Calculated properties

Crystal & System & Functional & Remark & E_TS(covered) − E_TS(clean), both relative to the gas phase [eV] \\
\hline
the reaction Ru(C6H6)(tmm)* → Ru(CH2C(CH)CH2)(C6H6)* + H* on Ru(0001) precovered with 12.6 O per nm² & 1.59 nm² cell, tmm: trimethylenemethane & r²SCAN+rVV10//rev-vdW-DF2 & the same calculation in rev-vdW-DF2 missed its lab check on clean surfaces' barriers; the barrier may be too low, as DFT didn't follow the whole path; it binds differently on the clean surface; the clean surface's cell may differ in width & 1.03 \\
reaction Mo((CH3)3CN)2(N(CH3)2)2* → Mo((CH3)3CN)(N(CH3)2)2* + (CH3)3CN* on Mo(110) precovered with 9.1 O per nm² & 1.75 nm² cell & RPBE//rev-vdW-DF2 & the clean surface's cell may differ in width & 2.39 \\